Computed values

a 6-atom Bi cluster on bare InP(110), lowest heaped or upright form; r2SCAN+rVV10; shortest Bi-Bi distance within the cluster 3.02 Å; shortest distance to a surface P atom 2.59 Å; net Bader charge on the cluster 0.38 e; net Hirshfeld spin moment on the cluster 0.0 μB; adhesion energy against the free cluster frozen in this shape (positive if bound) 6.63 eV
5-atom bismuth cluster supported on hydroxylated α-Al2O3(0001) bearing 15.3 bridging OH per square nanometre, minimum-energy piled-up or vertical arrangement; r2SCAN+rVV10; shortest Bi-Bi distance within the cluster 3.00 Å; shortest distance to a surface O atom 2.93 Å; net Bader charge on the cluster 0.08 e; net Hirshfeld spin moment on the cluster 0.9 μB; adhesion energy against the free cluster frozen in this shape (positive if bound) 0.89 eV
supported Bi_4 cluster on NH2- and NH-covered β-Si3N4(10-10) (4.5 and 4.5 per nm², respectively), minimum-energy piled-up or vertical arrangement; r2SCAN+rVV10; shortest Bi-Bi distance within the cluster 2.97 Å; shortest distance to a surface H atom 3.08 Å; net Bader charge on the cluster 0.08 e; net Hirshfeld spin moment on the cluster 0.0 μB; adhesion energy against the free cluster frozen in this shape (positive if bound) 0.82 eV
Bi cluster with 3 atoms on Al(111), lowest-energy flat-lying configuration; r2SCAN+rVV10; shortest Bi-Bi distance within the cluster 3.15 Å; shortest distance to a surface Al atom 2.78 Å; net Hirshfeld spin moment on the cluster 0.0 μB; adhesion energy against the free cluster frozen in this shape (positive if bound) 6.16 eV